crystal  case  method  remark  result
amorphous Si$_3$N$_4$ with surface densities of 4.3 NH$_2$ and 4.3 NH per nm²  reaction [C2F3O2]* + MoO2Cl2 → Cl* + [C2F3O2]MoO2Cl at a full inhibitor layer of CF3COOH (bound by CF3COOH + NH2* → C2O2F3* + NH3; 3.4 per nm²), lateral cell area 1.16 nm², under 10 Pa of gas  transition-state theory on HSE06-D3(BJ)//r2SCAN+rVV10  not checked against measurements; its edge-sharing tetrahedra may be unusually reactive; one patch of a glass that a learned potential made; the slab has a lower form; with estimated vibrations  log10(k/s⁻¹) from the adsorbed state at 400 °C -3.0
methylated amorphous SiO2 (a model of SiOCH), with 2.8 Si-CH3 and 1.4 OH per nm²  reaction triazole → C2H2N3* + H* (by N-H scission, opening one of the surface's Si-O bonds; triazole = 1,2,4-triazole), 1.45 nm² cell, gas at 10 Pa  transition-state theory on rev-vdW-DF2//r2SCAN+rVV10  this method missed its lab check on sticking probabilities; one patch of a glass that a learned potential made; the slab may have a lower form; with estimated vibrations  log10(k/s⁻¹) from the adsorbed state at 250 °C -7.8
a-HfO$_2$ with an OH site density of 6.7 sites/nm²  reaction MoO2Cl2 → MoO2Cl* + Cl* at a full inhibitor layer of acetylacetone (enol) (bound by Hacac + OH* → C5H7O2* + H2O; 3.3 per nm²), less one molecule per cell,, lateral cell area 1.19 nm², under 10 Pa of gas  transition-state theory on optB88-vdW//r2SCAN+rVV10  not checked against measurements; from a constrained structure, not a true saddle; one patch of a glass that a learned potential made; the top may be a constrained point on the way into the layer; with estimated vibrations  log10(k/s⁻¹) from the adsorbed state at 400 °C 3.1
non-crystalline Al$_2$O$_3$ with 7.2 OH groups per square nanometre and Ru(CO)$_3$(tmm·H) grafted onto O by reaction of Ru(tmm)(CO)$_3$ with a surface O-H group  reaction Ru(CO)3(tmm·H)* + H2 → RuH(CO)3* + tmm·H2, lateral cell area 1.11 nm², under 10 Pa of gas  transition-state theory on rev-vdW-DF2//r2SCAN+rVV10  not checked against measurements; one patch of a glass that a learned potential made; the precursor's own reaction is doubtful; the slab has a lower form  log10(k/s⁻¹) from the adsorbed state at 250 °C -1.7